Pb2ZrTiO6 (R3m), Pt on Pb's site, on the 3a site with 9 O neighbours at a mean 2.77 Å by DD-RSH-CAM (remark: a further charge may be stable) => highest stable charge 4 e, lowest stable charge 0.00 e
Ge4Se3S (P-1), O_{Se} center, atomically ordered alloy, substitution at the 2i Wyckoff site, 3 neighbouring Ge atoms, average site–Ge distance 2.56 Å by DD-RSH-CAM (remark: a charge may not be stable; a further charge may be stable) => highest stable charge 0.00 e, lowest stable charge -2 e
indium aluminum arsenide (In3AlAs4) (P-43m), Pd_{Al} center, chemically ordered alloy by DD-RSH-CAM => highest stable charge 1 e
ferroelectric LiNbO3 (R3c), K on Nb's site by r2SCAN with HSE06 band edges => highest stable charge 4 e, lowest stable charge -4 e
Ga7AlAs8 (F-43m), interstitial N, an ordered alloy by r2SCAN with HSE06 band edges (remark: a lower state may be missing) => highest stable charge 1 e, lowest stable charge -1 e
Bi3SbTe6 (R-3m), interstitial Mo, an ordered alloy by r2SCAN+rVV10 with HSE06 band edges (remark: a lower state may be missing; this method missed its lab check) => highest stable charge 3 e, lowest stable charge 0.00 e
tetragonal lead titanium oxide, Mo_{i} center by DD-RSH-CAM (remark: a lower state may be missing; a further charge may be stable; this method missed its lab check) => highest stable charge 6 e, lowest stable charge 0.00 e
magnesium zinc selenide (MgZnSe2) (P-4m2), Cr_{Zn} center, chemically ordered alloy by r2SCAN+rVV10 with HSE06 band edges (remark: a charge may not be stable; this method missed its lab check) => highest stable charge 2 e
single P-for-Se substitution in a freestanding 2H-WSe2 monolayer strained in plane to εxx = εyy = +4% by HSE06 => highest stable charge 0.00 e, lowest stable charge -1 e
rhombohedral bismuth triselenide, O_{i} center by HSE06 (remark: a lower state may be missing; a further charge may be stable; a charge may not be stable; this method missed its lab check) => highest stable charge 0.00 e, lowest stable charge -2 e
rhombohedral Bi2Te3 (R-3m), Na on Bi's site by HSE06 (remark: a further charge may be stable; this method missed its lab check) => highest stable charge 0.00 e, lowest stable charge -2 e
luzonite Ga3AlAs4 (P-43m), W on Ga's site, an ordered alloy by r2SCAN with HSE06 band edges => highest stable charge 1 e, lowest stable charge -1 e